## LiY$_{3}$Rh$_{2}$ (space group P$\bar{3}$m1)
DFT-r2SCAN results
ω$_{p}$: 3.49 eV
r.m.s. Fermi speed: 4.45 ×10⁵ m/s
resistivity–mean free path product (ρλ): 19.0 ×10⁻¹⁶ Ω m²
minimum plasma frequency: 3.45 eV
largest intraband plasma frequency: 3.51 eV
ρ$_{0λ}$ along the best axis: 18.8 ×10⁻¹⁶ Ω m²

## C$_{10}$H$_{8}$Cl$_{2}$N$_{2}$OSV (space group P$\bar{1}$)
r2SCAN+rVV10 results
carbon 2p occupation number per atom: 2.6
carbon 2p band centre (filled states only, valence band top at zero): -5.71 eV
oxygen 2p occupation number per atom: 4.5
oxygen 2p band centre (filled states only, valence band top at zero): -3.96 eV
sulfur 3p occupation number per atom: 3.9
sulfur 3p band centre (filled states only, valence band top at zero): -3.76 eV

## Zr3Ta2Ga3 (space group P63/mcm)
DFT-r2SCAN results
remark: metallic, and in good metals electrons carry most of the heat
ratio of bulk modulus to shear modulus: 1.58
longitudinal wave velocity: 5.34 km/s
v$_{t}$: 3.13 km/s
Debye sound velocity v$_{D}$: 3.47 km/s
Debye temperature: 389 K
minimum lattice thermal conductivity κ$_{min}$: 0.91 W m-1 K-1

## Sc$_{4}$SnTe$_{3}$ (space group I4/mmm)
r2SCAN+rVV10 results
ε$_{2}$^inter(0.5 eV): 11
ε$_{2}$^inter(0.75 eV): 7.0
ε$_{2}$^inter(1 eV): 7.8
ε$_{2}$^inter(1.25 eV): 8.9
ε$_{2}$^inter(1.5 eV): 10
ε$_{2}$^inter(2 eV): 11